{"compound": "PtGe(001)/Cu(100) junction", "method": "r²SCAN+rVV10", "separation work [J/m²]": 2.54, "shortest interfacial contact distance [angstrom]": 2.27, "ΔΦ (PtGe relative to Cu) [eV]": 0.167}
{"compound": "In(101)/NiAs(10-10) junction", "method": "r²SCAN+rVV10", "separation work [J/m²]": 1.53, "shortest interfacial contact distance [angstrom]": 2.64, "ΔΦ (In relative to NiAs) [eV]": -1.10}
{"compound": "BaB2Se6(001)/Ca2PI(10-11) junction", "method": "r²SCAN+rVV10", "separation work [J/m²]": 0.246, "shortest interfacial contact distance [angstrom]": 3.06, "interface dipole [eV]": -0.153}
{"compound": "LiZnN(110)/Si(111) junction", "method": "r²SCAN+rVV10", "separation work [J/m²]": 2.28, "shortest interfacial contact distance [angstrom]": 1.78, "interface dipole [eV]": -2.44}